DFT results

[rVV10] NbMo3S3Se5 (#8), neutral V_Se (site 5 of 5), 24-atom cell: density of states N(E) averaged over approximately E_F ± 0.4 eV = 0.453 states/eV per atom
[r2SCAN+SOC] Pd3Te2 (#63), Cd_Pd (9-fold site), 16.7% Cd: density of states N(E) averaged over approximately E_F ± 0.4 eV = 0.475 states/eV per atom
[HSE06] Sc2Pd2Sn (#127): density of states N(E) averaged over approximately E_F ± 0.4 eV = 0.383 states/eV per atom
[PBEsol] In6Al2N5P3 (#8), neutral N_i, 32-atom cell: density of states N(E) averaged over approximately E_F ± 0.4 eV = 0.136 states/eV per atom
[HSE06] ZrMo3S6Te2 (#156): density of states N(E) averaged over approximately E_F ± 0.4 eV = 0.152 states/eV per atom
[LAK] Hf2TiSi2 (#12): density of states N(E) averaged over approximately E_F ± 0.4 eV = 0.549 states/eV per atom
[PBEsol] Ba3ScTi2O9 (#164): density of states N(E) averaged over approximately E_F ± 0.4 eV = 0.552 states/eV per atom, spin polarization near the Fermi level = -14.04 %, VRH shear modulus G = 91.10 GPa, Hill Young's modulus E_H = 228.6 GPa, elastic stiffness c11 = 277.9 GPa, elastic stiffness c12 = 95.56 GPa
[r²SCAN] NbNi5 (#216), Au_Ni (16-fold site), 5% Au: density of states N(E) averaged over approximately E_F ± 0.4 eV = 0.792 states/eV per atom
[PBEsol] CaCu3Ir4O12 (#204), Ni_Cu, 1 in 6: density of states N(E) averaged over approximately E_F ± 0.4 eV = 0.680 states/eV per atom
[HLE17] TiTe (#129): density of states N(E) averaged over approximately E_F ± 0.4 eV = 0.763 states/eV per atom
[r²SCAN] Ga2AlN2P (#186), Hg_Ga (3-fold site), 6.25% Hg: density of states N(E) averaged over approximately E_F ± 0.4 eV = 0.053 states/eV per atom
[r2SCAN+rVV10] CrIr3 (#221): density of states N(E) averaged over approximately E_F ± 0.4 eV = 0.686 states/eV per atom, spin polarization near the Fermi level = 33.48 %, largest single-site spin moment (m_max) = 2.376 μB